Calculated properties

Q: What does DFT (r2SCAN) give for HfZrZn intermetallic [Fmmm, no. 69]?
A: The plasma energy is 2.84 eV, the RMS Fermi velocity is 2.82 ×10⁵ m/s, the interconnect figure of merit ρλ is 19.3 ×10⁻¹⁶ Ω m², the minimum plasma energy ħω_p is 2.59 eV, the ħω_p (max) is 3.24 eV and the resistivity × MFP along the best axis is 17.2 ×10⁻¹⁶ Ω m².

Q: What does DFT (r2SCAN) give for Sc2AuAl [P4/mmm]?
A: The plasma energy is 3.85 eV, the RMS Fermi velocity is 4.60 ×10⁵ m/s, the interconnect figure of merit ρλ is 16.6 ×10⁻¹⁶ Ω m², the minimum plasma energy ħω_p is 3.60 eV, the ħω_p (max) is 4.31 eV and the resistivity × MFP along the best axis is 12.7 ×10⁻¹⁶ Ω m².

Task: estimate the DFT (r2SCAN) result for Sc8CO3N3 [R-3m, no. 166].
Answer: plasma energy 3.72 eV, RMS Fermi velocity 4.61 ×10⁵ m/s, interconnect figure of merit ρλ 17.2 ×10⁻¹⁶ Ω m², minimum plasma energy ħω_p 3.65 eV, ħω_p (max) 3.88 eV and resistivity × MFP along the best axis 16.2 ×10⁻¹⁶ Ω m²

Q: What does DFT (r2SCAN) give for the yttrium iron boride YFe2B6 [Immm, no. 71]?
A: The plasma energy is 1.76 eV, the RMS Fermi velocity is 2.22 ×10⁵ m/s, the interconnect figure of merit ρλ is 39.2 ×10⁻¹⁶ Ω m², the minimum plasma energy ħω_p is 1.66 eV, the ħω_p (max) is 1.86 eV and the resistivity × MFP along the best axis is 37.7 ×10⁻¹⁶ Ω m².

Task: estimate the DFT (r2SCAN) result for HfZr2Zn intermetallic [P4/mmm, no. 123].
Answer: plasma energy 4.21 eV, RMS Fermi velocity 3.70 ×10⁵ m/s, interconnect figure of merit ρλ 11.1 ×10⁻¹⁶ Ω m², minimum plasma energy ħω_p 3.19 eV, ħω_p (max) 4.64 eV and resistivity × MFP along the best axis 9.23 ×10⁻¹⁶ Ω m²

Q: What does DFT (r2SCAN) give for La3In2Ga2 intermetallic [C2/m, no. 12]?
A: The plasma energy is 2.68 eV, the RMS Fermi velocity is 3.58 ×10⁵ m/s, the interconnect figure of merit ρλ is 26.3 ×10⁻¹⁶ Ω m², the minimum plasma energy ħω_p is 2.16 eV, the ħω_p (max) is 3.31 eV and the resistivity × MFP along the best axis is 18.9 ×10⁻¹⁶ Ω m².

Q: What does DFT (r2SCAN) give for Ti3ZnC [C2/m]?
A: The plasma energy is 2.05 eV, the RMS Fermi velocity is 2.10 ×10⁵ m/s, the interconnect figure of merit ρλ is 26.5 ×10⁻¹⁶ Ω m², the minimum plasma energy ħω_p is 1.73 eV, the ħω_p (max) is 2.21 eV and the resistivity × MFP along the best axis is 23.4 ×10⁻¹⁶ Ω m².

Q: What does DFT (r2SCAN) give for Y2MgRu2 intermetallic [C2/c, no. 15]?
A: The plasma energy is 2.90 eV, the RMS Fermi velocity is 3.26 ×10⁵ m/s, the interconnect figure of merit ρλ is 20.6 ×10⁻¹⁶ Ω m², the minimum plasma energy ħω_p is 1.87 eV, the ħω_p (max) is 3.63 eV and the resistivity × MFP along the best axis is 13.8 ×10⁻¹⁶ Ω m².

Q: What does DFT (r2SCAN) give for Sc2IrAl3 intermetallic [R-3m, no. 166]?
A: The plasma energy is 4.28 eV, the RMS Fermi velocity is 4.50 ×10⁵ m/s, the interconnect figure of merit ρλ is 12.8 ×10⁻¹⁶ Ω m², the minimum plasma energy ħω_p is 4.18 eV, the ħω_p (max) is 4.48 eV and the resistivity × MFP along the best axis is 11.1 ×10⁻¹⁶ Ω m².

Task: estimate the DFT (r2SCAN) result for the indium tantalum sulfide InTaS2 [P6_3/mmc, no. 194].
Answer: plasma energy 3.96 eV, RMS Fermi velocity 5.97 ×10⁵ m/s, interconnect figure of merit ρλ 20.5 ×10⁻¹⁶ Ω m², minimum plasma energy ħω_p 3.13 eV, ħω_p (max) 4.31 eV and resistivity × MFP along the best axis 16.6 ×10⁻¹⁶ Ω m²

Q: What does DFT (r2SCAN) give for TcOs intermetallic [P-6m2, no. 187]?
A: The plasma energy is 7.80 eV, the RMS Fermi velocity is 6.85 ×10⁵ m/s, the interconnect figure of merit ρλ is 5.67 ×10⁻¹⁶ Ω m², the minimum plasma energy ħω_p is 7.49 eV, the ħω_p (max) is 8.40 eV and the resistivity × MFP along the best axis is 4.86 ×10⁻¹⁶ Ω m².

Q: What does DFT (r2SCAN) give for Ti4CuGa5 intermetallic [P4/m, no. 83]?
A: The plasma energy is 3.06 eV, the RMS Fermi velocity is 2.98 ×10⁵ m/s, the interconnect figure of merit ρλ is 16.8 ×10⁻¹⁶ Ω m², the minimum plasma energy ħω_p is 2.94 eV, the ħω_p (max) is 3.11 eV and the resistivity × MFP along the best axis is 15.4 ×10⁻¹⁶ Ω m².

Q: What does DFT (r2SCAN) give for the lanthanum magnesium iridium phosphide La2MgIr4P3 [P-4m2, no. 115]?
A: The plasma energy is 2.95 eV, the RMS Fermi velocity is 4.18 ×10⁵ m/s, the interconnect figure of merit ρλ is 24.7 ×10⁻¹⁶ Ω m², the minimum plasma energy ħω_p is 2.74 eV, the ħω_p (max) is 3.05 eV and the resistivity × MFP along the best axis is 23.5 ×10⁻¹⁶ Ω m².

Task: estimate the DFT (r2SCAN) result for Y4Ru2Rh [R-3m].
Answer: plasma energy 3.85 eV, RMS Fermi velocity 4.51 ×10⁵ m/s, interconnect figure of merit ρλ 15.8 ×10⁻¹⁶ Ω m², minimum plasma energy ħω_p 3.79 eV, ħω_p (max) 3.96 eV and resistivity × MFP along the best axis 14.2 ×10⁻¹⁶ Ω m²

Task: estimate the DFT (r2SCAN) result for FePd6Al [Cmmm].
Answer: plasma energy 4.28 eV, RMS Fermi velocity 4.78 ×10⁵ m/s, interconnect figure of merit ρλ 15.5 ×10⁻¹⁶ Ω m², minimum plasma energy ħω_p 4.14 eV, ħω_p (max) 4.50 eV and resistivity × MFP along the best axis 13.6 ×10⁻¹⁶ Ω m²

Task: estimate the DFT (r2SCAN) result for the strontium lead fluoride Sr5Pb3F [I4/mcm, no. 140].
Answer: plasma energy 1.19 eV, RMS Fermi velocity 2.11 ×10⁵ m/s, interconnect figure of merit ρλ 80.4 ×10⁻¹⁶ Ω m², minimum plasma energy ħω_p 0.95 eV, ħω_p (max) 1.57 eV and resistivity × MFP along the best axis 49.8 ×10⁻¹⁶ Ω m²

Q: What does DFT (r2SCAN) give for Sr2Rh3Sn intermetallic [R-3m, no. 166]?
A: The plasma energy is 3.87 eV, the RMS Fermi velocity is 4.60 ×10⁵ m/s, the interconnect figure of merit ρλ is 16.7 ×10⁻¹⁶ Ω m², the minimum plasma energy ħω_p is 3.51 eV, the ħω_p (max) is 4.51 eV and the resistivity × MFP along the best axis is 13.0 ×10⁻¹⁶ Ω m².

Task: estimate the DFT (r2SCAN) result for BaPtCuGa5 intermetallic [Imm2, no. 44].
Answer: plasma energy 4.77 eV, RMS Fermi velocity 7.02 ×10⁵ m/s, interconnect figure of merit ρλ 16.2 ×10⁻¹⁶ Ω m², minimum plasma energy ħω_p 4.03 eV, ħω_p (max) 5.30 eV and resistivity × MFP along the best axis 13.2 ×10⁻¹⁶ Ω m²

Task: estimate the DFT (r2SCAN) result for CrNi5 intermetallic [Cmmm, no. 65].
Answer: plasma energy 3.97 eV, RMS Fermi velocity 2.54 ×10⁵ m/s, interconnect figure of merit ρλ 9.06 ×10⁻¹⁶ Ω m², minimum plasma energy ħω_p 3.55 eV, ħω_p (max) 4.46 eV and resistivity × MFP along the best axis 7.50 ×10⁻¹⁶ Ω m²

Task: estimate the DFT (r2SCAN) result for TiNiRhCu [Pmmm].
Answer: plasma energy 2.70 eV, RMS Fermi velocity 4.12 ×10⁵ m/s, interconnect figure of merit ρλ 32.6 ×10⁻¹⁶ Ω m², minimum plasma energy ħω_p 2.40 eV, ħω_p (max) 2.98 eV and resistivity × MFP along the best axis 28.8 ×10⁻¹⁶ Ω m²

Q: What does DFT (r2SCAN) give for La2Ni6Al [P-3m1]?
A: The plasma energy is 3.38 eV, the RMS Fermi velocity is 4.65 ×10⁵ m/s, the interconnect figure of merit ρλ is 20.7 ×10⁻¹⁶ Ω m², the minimum plasma energy ħω_p is 3.20 eV, the ħω_p (max) is 3.73 eV and the resistivity × MFP along the best axis is 16.3 ×10⁻¹⁶ Ω m².

Task: estimate the DFT (r2SCAN) result for FeCoGeSi [P21].
Answer: plasma energy 2.45 eV, RMS Fermi velocity 2.98 ×10⁵ m/s, interconnect figure of merit ρλ 26.1 ×10⁻¹⁶ Ω m², minimum plasma energy ħω_p 2.15 eV, ħω_p (max) 2.95 eV and resistivity × MFP along the best axis 16.1 ×10⁻¹⁶ Ω m²

Task: estimate the DFT (r2SCAN) result for TiNb11 intermetallic [Cmmm, no. 65].
Answer: plasma energy 6.09 eV, RMS Fermi velocity 4.11 ×10⁵ m/s, interconnect figure of merit ρλ 5.94 ×10⁻¹⁶ Ω m², minimum plasma energy ħω_p 5.45 eV, ħω_p (max) 7.06 eV and resistivity × MFP along the best axis 4.45 ×10⁻¹⁶ Ω m²

Q: What does DFT (r2SCAN) give for V4AlC2P [P-6m2]?
A: The plasma energy is 3.04 eV, the RMS Fermi velocity is 3.24 ×10⁵ m/s, the interconnect figure of merit ρλ is 18.9 ×10⁻¹⁶ Ω m², the minimum plasma energy ħω_p is 1.68 eV, the ħω_p (max) is 3.54 eV and the resistivity × MFP along the best axis is 14.2 ×10⁻¹⁶ Ω m².